First-principles data

Ta2LuLaO8 (No. 5), (100) plane strained biaxially by -3.6%, remaining dimensions unchanged
functional: DFT (PBE)
hole effective mass mh* harmonically averaged over directions: 2.254 m₀

Sc2InGaS6 (Cm), +1% biaxial strain in the (001) plane
functional: DFT (PBEsol)
hole effective mass mh* harmonically averaged over directions: 0.697 m₀
ΔE vs. the undeformed cell: 1.005 meV atom⁻¹
average in-plane stress (tensile positive): 0.844 GPa

monoclinic NiP2 (No. 15)
functional: DFT-LDA
remark: doubtful: the gap is so narrow that the bands may be inverted
hole effective mass mh* harmonically averaged over directions: 0.095 m₀

Hf2SnSiO8 (No. 71)
functional: DFT (PBE)
hole effective mass mh* harmonically averaged over directions: 1.608 m₀

Y2Sc4AlN7 (Imm2)
functional: DFT (PBE)
remark: doubtful: the gap is so narrow that the bands may be inverted
hole effective mass mh* harmonically averaged over directions: 0.376 m₀

AlScLa2O6 (No. 123)
functional: RPBE
hole effective mass mh* harmonically averaged over directions: 0.752 m₀

HfSe2O6 (P21/c)
functional: DFT (PBE)
remark: doubtful
hole effective mass mh* harmonically averaged over directions: 4.425 m₀

GaLaO3 (No. 74), -0.75% [001] uniaxial strain
functional: DFT (PBE)
hole effective mass mh* harmonically averaged over directions: 1.504 m₀
ΔE vs. the undeformed cell: 0.560 meV atom⁻¹
σ (uniaxial, tension positive): -1.810 GPa

GaInS2 (No. 186), (0001) in-plane biaxial strain of +1.5%
functional: r2SCAN+D3(BJ)
hole effective mass mh* harmonically averaged over directions: 0.369 m₀
ΔE vs. the undeformed cell: 3.629 meV atom⁻¹
average in-plane stress (tensile positive): 1.683 GPa

CsNaTe (No. 129)
functional: DFT (PBEsol)
remark: doubtful
hole effective mass mh* harmonically averaged over directions: 1.212 m₀

Ge4SSe3 (No. 6), (001) in-plane biaxial strain of -1.6%
functional: rev-vdW-DF2
hole effective mass mh* harmonically averaged over directions: 0.331 m₀
ΔE vs. the undeformed cell: 4.002 meV atom⁻¹
average in-plane stress (tensile positive): -1.719 GPa

WMo3Se8 (No. 44), (010) in-plane biaxial strain of +2.4%
functional: PBE+D3(BJ)
hole effective mass mh* harmonically averaged over directions: 0.779 m₀
ΔE vs. the undeformed cell: 14.76 meV atom⁻¹
average in-plane stress (tensile positive): 4.921 GPa

SnO (No. 31)
functional: LAK
hole effective mass mh* harmonically averaged over directions: 0.735 m₀

WMoSSe3 (No. 156)
functional: rev-vdW-DF2
hole effective mass mh* harmonically averaged over directions: 0.914 m₀

HfTiO4 (R-3m), at 5 GPa
functional: DFT (PBEsol)
hole effective mass mh* harmonically averaged over directions: 0.639 m₀

Al2GaInSe6 (No. 146)
functional: r2SCAN+D3(BJ)
hole effective mass mh* harmonically averaged over directions: 0.511 m₀

Ta2O5 (No. 12), (100) plane strained biaxially by +2%, remaining dimensions unchanged
functional: DFT (PBE)
hole effective mass mh* harmonically averaged over directions: 1.330 m₀
ΔE vs. the undeformed cell: 7.414 meV atom⁻¹
average in-plane stress (tensile positive): 3.414 GPa

half-Heusler FeTaSb (No. 216)
functional: GLLB-SC
hole effective mass mh* harmonically averaged over directions: 0.965 m₀

Ag3AsS3 (No. 15), -3% [001] uniaxial strain
functional: DFT (r2SCAN)
hole effective mass mh* harmonically averaged over directions: 1.397 m₀
ΔE vs. the undeformed cell: 1.789 meV atom⁻¹
σ (uniaxial, tension positive): -0.842 GPa

Pd3Rb2Se4 (No. 70)
functional: LAK
hole effective mass mh* harmonically averaged over directions: 1.667 m₀

AlInGaN3 (No. 156)
functional: AM05
hole effective mass mh* harmonically averaged over directions: 0.700 m₀

Zn6SSe5 (No. 146)
functional: optB88-vdW
hole effective mass mh* harmonically averaged over directions: 0.290 m₀

Ti2LuCsO6 (No. 38), 3 GPa
functional: DFT (r2SCAN)
hole effective mass mh* harmonically averaged over directions: 1.467 m₀

AuBiSSe (R3m), at 3 GPa
functional: rSCAN
hole effective mass mh* harmonically averaged over directions: 0.553 m₀

Zn3CdSe2Te2 (No. 6), 1 GPa
functional: DFT (r2SCAN)
remark: doubtful
hole effective mass mh* harmonically averaged over directions: 0.480 m₀

Zr2ScTlO6 (No. 38)
functional: DFT (PBEsol)
remark: doubtful
hole effective mass mh* harmonically averaged over directions: 1.422 m₀

ZnAl2ZrN4 (Pm), at 6 GPa
functional: GLLB-SC
remark: doubtful
hole effective mass mh* harmonically averaged over directions: 7.824 m₀

InSc4N5 (No. 166), (0001) in-plane biaxial strain of -1%
functional: DFT-LDA
remark: doubtful: the gap is so narrow that the bands may be inverted
hole effective mass mh* harmonically averaged over directions: 0.377 m₀

Ge3SiO8 (No. 10), 10 GPa
functional: DFT (r2SCAN)
hole effective mass mh* harmonically averaged over directions: 1.250 m₀

InGaAlP3 (P3m1)
functional: DFT (PBEsol)
hole effective mass mh* harmonically averaged over directions: 0.236 m₀
GH: 42.06 GPa
Young's modulus (Voigt–Reuss–Hill average): 107.0 GPa
elastic stiffness constant C11: 140.1 GPa
elastic stiffness constant C12: 48.88 GPa

Mo2SeS3, atomically thin sheet, +2.4% uniaxial strain along the shortest lattice vector, other dimensions fixed
functional: GFN1-xTB (tight binding)
hole effective mass mh* harmonically averaged over directions: 1.204 m₀
ΔE vs. the undeformed cell: 4.434 meV atom⁻¹
σ2D (uniaxial, tensile positive): 1.828 N/m

Li2AgCl3 (C2/m)
functional: BLYP
remark: doubtful
hole effective mass mh* harmonically averaged over directions: 1.391 m₀